Relaxed structures from a DFT study of CH2 adsorbed on Si-terminated MnP-type RhSi(011) (axes b < a < c) precovered with 8.8 CH3 per nm²

They can include metastable forms and reference structures, such as a clean host or a free molecule. Learned potentials proposed many of the starting structures, and made any amorphous part.

A slab (C15H44Rh48Si48), relaxed in rev-vdW-DF2 with the first 48 atoms held:
155
Lattice="13.2151 0 0 -5.5688 11.9845 0 0 0 22.5" pbc="T T F"
Si 12.645 1.027 6
Si 5.431 1.414 6
Si 7.949 4.023 6
Si 0.735 4.41 6
Si 3.253 7.019 6
Si 9.255 7.406 6
Si -1.443 10.016 6
Si 4.559 10.403 6
Rh 10.353 0.718 6.726
Rh 1.421 2.201 6.726
Rh 5.657 3.714 6.726
Rh 9.94 5.197 6.726
Rh 0.961 6.71 6.726
Rh 5.244 8.194 6.726
Rh -3.735 9.707 6.726
Rh 0.548 11.19 6.726
Rh 3.475 0.243 6.992
Rh 7.711 1.756 6.992
Rh -1.221 3.239 6.992
Rh 3.015 4.752 6.992
Rh 7.298 6.235 6.992
Rh -1.681 7.748 6.992
Rh 2.602 9.231 6.992
Rh 6.838 10.744 6.992
Si 3.701 2.543 7.718
Si 9.702 2.93 7.718
Si -0.995 5.539 7.718
Si 5.006 5.926 7.718
Si 7.524 8.535 7.718
Si 0.31 8.922 7.718
Si 2.828 11.531 7.718
Si -4.386 11.918 7.718
Si 0.161 2.173 8.795
Si 6.162 2.559 8.795
Si 8.68 5.169 8.795
Si 1.466 5.556 8.795
Si 3.984 8.165 8.795
Si -3.23 8.552 8.795
Si -0.712 11.161 8.795
Si 5.289 11.548 8.795
Rh 6.848 0.35 9.521
Rh 11.084 1.863 9.521
Rh 2.152 3.346 9.521
Rh 6.388 4.859 9.521
Rh -2.544 6.343 9.521
Rh 1.692 7.856 9.521
Rh 5.975 9.339 9.521
Rh -3.004 10.852 9.521
Rh -0.473 4.372 9.748
Rh 8.055 7.409 9.746
Rh -0.963 8.897 9.731
Rh 3.351 10.374 9.75
Rh 4.257 1.432 9.77
Rh 8.452 2.951 9.77
Rh 3.736 5.918 9.758
Rh 7.561 11.911 9.766
Si -0.276 6.697 10.444
Si 9.098 0.716 10.486
Si 1.959 1.069 10.479
Si 4.41 3.743 10.486
Si 10.485 4.066 10.491
Si 5.763 7.069 10.458
Si 8.244 9.732 10.46
Si 1.077 10.048 10.464
Si 0.953 3.365 11.629
Si 9.403 6.277 11.603
Si 2.216 6.78 11.631
Si 4.795 9.374 11.643
Si -2.461 9.787 11.627
Si 5.622 0.351 11.69
Si 11.611 0.754 11.652
Si 6.906 3.738 11.685
Rh 3.294 0.098 12.189
Rh 7.658 1.5 12.207
Rh 7.084 6.08 12.154
Rh -1.851 7.505 12.244
Rh -1.337 3.04 12.311
Rh 2.886 4.57 12.32
Rh 2.493 9.046 12.319
Rh 0.684 1.108 12.431
Rh 0.258 5.597 12.404
Rh 4.502 7.114 12.41
Rh 8.838 8.494 12.423
Rh -0.205 10.049 12.374
Rh 6.774 10.531 12.351
Rh 4.104 11.553 12.42
Rh 4.973 2.497 12.466
Rh 9.127 4.042 12.49
Si 9.809 1.88 13.336
Si 2.753 2.192 13.332
Si 5.138 4.917 13.294
Si -1.998 5.216 13.309
Si 0.394 7.904 13.271
Si 6.586 8.178 13.309
Si -4.147 10.891 13.299
Si 1.805 11.213 13.277
C -2.952 8.129 13.902
C -0.501 2.492 14.238
H 0.057 1.517 14.326
C 2.079 5.075 14.271
H 3.821 7.535 14.35
C 3.281 8.512 14.266
C 5.745 2.038 14.437
H 0.964 5.117 14.352
C 6.135 11.018 14.358
H 6.844 2.02 14.487
C 8.484 4.533 14.505
H -2.487 8.951 14.455
H 5.054 10.846 14.523
H 11.907 0.084 14.571
H 0.187 3.27 14.574
H 8.281 5.603 14.638
H 2.455 6.051 14.583
H -3.405 7.403 14.591
H 3.983 9.279 14.602
H 5.366 1.04 14.674
H 7.564 3.967 14.666
H 11.909 2.378 14.963
H 2.376 4.322 15.003
H 2.461 8.431 14.982
H 6.674 10.402 15.08
C 9.713 1.69 15.239
C 2.691 2.055 15.236
H 5.378 2.763 15.163
H 9.235 4.213 15.226
C 5.124 5.073 15.201
C -1.835 5.256 15.212
C 0.258 7.921 15.179
C 6.622 8.049 15.212
C -3.949 10.852 15.198
C 1.615 11.255 15.178
H -0.803 7.781 15.423
H 3.116 1.069 15.473
H 8.657 1.838 15.504
H -0.808 5.544 15.47
H 4.79 6.086 15.463
H 6.835 7 15.457
H -2.883 10.94 15.456
H 0.59 10.985 15.475
H 7.406 0.254 15.603
H 10.012 0.687 15.572
H 11.198 4.266 15.647
H 7.44 8.653 15.625
H 0.577 8.885 15.596
H -4.327 9.921 15.641
H 2.308 10.526 15.624
H 1.68 2.105 15.659
H 3.316 2.798 15.746
H 4.419 4.372 15.662
H 6.111 4.915 15.657
H -2.515 5.969 15.696
H 0.829 7.122 15.675
H 5.687 8.338 15.713
H -4.477 11.699 15.658
H 10.284 2.43 15.816

A slab (C15H44Rh48Si48), relaxed in rev-vdW-DF2 with the first 48 atoms held:
155
Lattice="13.2151 0 0 -5.5688 11.9845 0 0 0 22.5" pbc="T T F"
Si 12.645 1.027 6
Si 5.431 1.414 6
Si 7.949 4.023 6
Si 0.735 4.41 6
Si 3.253 7.019 6
Si 9.255 7.406 6
Si -1.443 10.016 6
Si 4.559 10.403 6
Rh 10.353 0.718 6.726
Rh 1.421 2.201 6.726
Rh 5.657 3.714 6.726
Rh 9.94 5.197 6.726
Rh 0.961 6.71 6.726
Rh 5.244 8.194 6.726
Rh -3.735 9.707 6.726
Rh 0.548 11.19 6.726
Rh 3.475 0.243 6.992
Rh 7.711 1.756 6.992
Rh -1.221 3.239 6.992
Rh 3.015 4.752 6.992
Rh 7.298 6.235 6.992
Rh -1.681 7.748 6.992
Rh 2.602 9.231 6.992
Rh 6.838 10.744 6.992
Si 3.701 2.543 7.718
Si 9.702 2.93 7.718
Si -0.995 5.539 7.718
Si 5.006 5.926 7.718
Si 7.524 8.535 7.718
Si 0.31 8.922 7.718
Si 2.828 11.531 7.718
Si -4.386 11.918 7.718
Si 0.161 2.173 8.795
Si 6.162 2.559 8.795
Si 8.68 5.169 8.795
Si 1.466 5.556 8.795
Si 3.984 8.165 8.795
Si -3.23 8.552 8.795
Si -0.712 11.161 8.795
Si 5.289 11.548 8.795
Rh 6.848 0.35 9.521
Rh 11.084 1.863 9.521
Rh 2.152 3.346 9.521
Rh 6.388 4.859 9.521
Rh -2.544 6.343 9.521
Rh 1.692 7.856 9.521
Rh 5.975 9.339 9.521
Rh -3.004 10.852 9.521
Rh 4.223 1.381 9.713
Rh 3.742 5.907 9.747
Rh 8.042 7.371 9.745
Rh 8.435 2.917 9.767
Rh -0.476 4.406 9.79
Rh -0.929 8.967 9.762
Rh 3.351 10.371 9.757
Rh 7.56 11.904 9.752
Si -0.288 6.748 10.431
Si 9.098 0.718 10.478
Si 1.948 1.054 10.474
Si 4.426 3.69 10.461
Si 10.457 4.067 10.499
Si 5.765 7.061 10.475
Si 8.229 9.705 10.47
Si 1.097 10.078 10.489
Si 5.61 0.351 11.64
Si 11.607 0.819 11.647
Si 0.911 3.323 11.613
Si 6.911 3.775 11.62
Si 2.224 6.778 11.579
Si 4.776 9.389 11.624
Si 9.489 6.399 11.666
Si -2.475 9.756 11.699
Rh 3.294 0.128 12.191
Rh 2.864 4.544 12.244
Rh -1.694 7.519 12.161
Rh 7.54 1.558 12.313
Rh 7.181 6.042 12.304
Rh 2.488 9.016 12.314
Rh 6.707 10.583 12.328
Rh 0.671 1.088 12.417
Rh -1.345 3.086 12.387
Rh 9.189 4.111 12.439
Rh 0.338 5.545 12.433
Rh 4.508 7.104 12.43
Rh 8.776 8.576 12.398
Rh 4.078 11.601 12.42
Rh 4.953 2.605 12.452
Rh -0.251 10.055 12.477
Si 9.816 1.935 13.31
Si 2.696 2.239 13.295
Si 5.093 4.927 13.284
Si -1.968 5.325 13.306
Si 6.556 8.242 13.288
Si -4.214 10.879 13.278
Si 1.841 11.192 13.311
Si 0.386 7.881 13.355
C 1.809 5.26 13.893
C 6.62 2.052 14.223
C 7.972 5.439 14.237
C 3.32 8.389 14.226
H 5.493 2.093 14.324
H 8.566 4.48 14.32
H 3.929 7.437 14.314
C 5.959 11.094 14.287
C -0.619 2.711 14.383
H 2.271 6.125 14.372
H 4.852 11.03 14.409
H 11.824 0.128 14.54
H -0.315 1.659 14.545
C -0.918 10.577 14.473
H 7.017 3 14.59
H 0.252 3.335 14.579
H 8.624 6.234 14.607
H 3.96 9.188 14.606
H -1.183 11.636 14.601
H 1.443 4.572 14.667
H -1.795 9.951 14.653
H 6.871 1.261 14.928
H 7.153 5.27 14.939
H 2.508 8.204 14.931
H 6.373 10.409 15.026
H 11.826 2.945 15.119
C 9.737 1.892 15.223
C 2.646 2.182 15.207
C 4.929 4.895 15.194
C -2.147 5.51 15.197
C 6.57 8.175 15.201
H -0.136 10.315 15.184
C -4.065 10.821 15.184
C 2.04 11.119 15.223
C 0.278 7.766 15.262
H 3.852 4.821 15.396
H -2.5 6.521 15.443
H 3.511 1.59 15.55
H 8.735 1.579 15.53
H 6.723 7.139 15.518
H -0.791 7.867 15.498
H 1.997 10.07 15.536
H -3.22 11.422 15.538
H 3.033 11.498 15.494
H 1.735 1.687 15.57
H 9.908 2.892 15.644
H 10.369 4.789 15.639
H 0.622 6.798 15.646
H 7.41 8.762 15.598
H -3.93 9.793 15.552
H -4.984 11.23 15.629
H 10.464 1.205 15.677
H 2.713 3.171 15.675
H 5.421 4.039 15.675
H -1.163 5.371 15.668
H 5.286 5.819 15.668
H 5.644 8.538 15.666
H 0.798 8.563 15.808
H 1.293 11.662 15.815

A slab (C14H42Rh48Si48), relaxed in rev-vdW-DF2 with the first 48 atoms held:
152
Lattice="13.2151 0 0 -5.5688 11.9845 0 0 0 22.5" pbc="T T F"
Si 12.645 1.027 6
Si 5.431 1.414 6
Si 7.949 4.023 6
Si 0.735 4.41 6
Si 3.253 7.019 6
Si 9.255 7.406 6
Si -1.443 10.016 6
Si 4.559 10.403 6
Rh 10.353 0.718 6.726
Rh 1.421 2.201 6.726
Rh 5.657 3.714 6.726
Rh 9.94 5.197 6.726
Rh 0.961 6.71 6.726
Rh 5.244 8.194 6.726
Rh -3.735 9.707 6.726
Rh 0.548 11.19 6.726
Rh 3.475 0.243 6.992
Rh 7.711 1.756 6.992
Rh -1.221 3.239 6.992
Rh 3.015 4.752 6.992
Rh 7.298 6.235 6.992
Rh -1.681 7.748 6.992
Rh 2.602 9.231 6.992
Rh 6.838 10.744 6.992
Si 3.701 2.543 7.718
Si 9.702 2.93 7.718
Si -0.995 5.539 7.718
Si 5.006 5.926 7.718
Si 7.524 8.535 7.718
Si 0.31 8.922 7.718
Si 2.828 11.531 7.718
Si -4.386 11.918 7.718
Si 0.161 2.173 8.795
Si 6.162 2.559 8.795
Si 8.68 5.169 8.795
Si 1.466 5.556 8.795
Si 3.984 8.165 8.795
Si -3.23 8.552 8.795
Si -0.712 11.161 8.795
Si 5.289 11.548 8.795
Rh 6.848 0.35 9.521
Rh 11.084 1.863 9.521
Rh 2.152 3.346 9.521
Rh 6.388 4.859 9.521
Rh -2.544 6.343 9.521
Rh 1.692 7.856 9.521
Rh 5.975 9.339 9.521
Rh -3.004 10.852 9.521
Rh 4.231 1.388 9.717
Rh -0.478 4.376 9.738
Rh 3.738 5.925 9.712
Rh 8.038 7.373 9.746
Rh 3.356 10.375 9.744
Rh 8.433 2.916 9.76
Rh -0.929 8.967 9.764
Rh 7.562 11.91 9.753
Si -0.297 6.724 10.445
Si 9.103 0.717 10.477
Si 1.949 1.071 10.478
Si 4.41 3.705 10.469
Si 10.46 4.072 10.487
Si 5.754 7.064 10.477
Si 8.228 9.709 10.468
Si 1.1 10.075 10.483
Si 6.913 3.774 11.619
Si 4.796 9.4 11.625
Si 5.618 0.346 11.655
Si 11.619 0.83 11.653
Si 0.967 3.388 11.667
Si 9.472 6.418 11.656
Si 2.223 6.75 11.667
Si -2.475 9.793 11.702
Rh 3.296 0.153 12.202
Rh 2.987 4.553 12.16
Rh -1.728 7.558 12.159
Rh 7.565 1.557 12.311
Rh -1.337 3.111 12.34
Rh 7.175 6.045 12.305
Rh 2.507 9.039 12.268
Rh 6.723 10.602 12.334
Rh 0.679 1.121 12.414
Rh 4.986 2.587 12.449
Rh 9.191 4.12 12.425
Rh 0.27 5.575 12.365
Rh 4.526 7.126 12.443
Rh 8.776 8.598 12.399
Rh 4.095 11.61 12.416
Rh -0.247 10.043 12.487
Si 9.842 1.95 13.3
Si 2.711 2.308 13.285
Si 5.09 4.936 13.288
Si -2.003 5.356 13.256
Si 0.421 7.853 13.305
Si 6.56 8.258 13.294
Si -4.198 10.912 13.281
Si 1.855 11.187 13.304
C 6.659 2.063 14.226
C 7.946 5.459 14.247
C 3.342 8.402 14.187
H 5.533 2.057 14.334
C -0.56 2.882 14.346
H 8.545 4.506 14.319
H 3.871 7.406 14.306
C 6.033 11.141 14.304
H 11.895 0.186 14.522
H -0.167 1.865 14.542
H 0.264 3.589 14.502
C -0.866 10.469 14.516
H 4.933 11.066 14.454
H 7.024 3.03 14.576
H 8.594 6.258 14.616
H 4.017 9.173 14.562
H -1.775 9.881 14.662
H -1.075 11.534 14.691
H 6.954 1.293 14.937
H 2.514 8.275 14.88
H 7.128 5.289 14.952
H 6.486 10.477 15.04
H -1.347 3.076 15.077
C 9.8 1.918 15.212
C 2.592 2.354 15.194
C 4.875 4.909 15.191
C -2.164 5.536 15.151
C 0.445 7.582 15.195
C 6.573 8.201 15.206
H -0.101 10.127 15.21
C -4.023 10.876 15.184
C 2.041 11.12 15.214
H 3.787 4.861 15.346
H -2.509 6.554 15.386
H 8.825 1.55 15.547
H 0.938 6.631 15.451
H 6.642 7.159 15.533
H -0.605 7.521 15.507
H 2.014 10.073 15.535
H -3.132 11.431 15.503
H 3.024 11.521 15.496
H 1.866 1.619 15.565
H 3.577 2.117 15.628
H 9.922 2.93 15.621
H 2.292 3.347 15.556
H 10.342 4.826 15.594
H -1.185 5.389 15.627
H 7.458 8.725 15.598
H -3.945 9.851 15.576
H -4.903 11.354 15.64
H 10.577 1.28 15.655
H 5.326 4.038 15.687
H 5.236 5.823 15.678
H 5.68 8.641 15.668
H 0.906 8.385 15.787
H 1.271 11.651 15.788
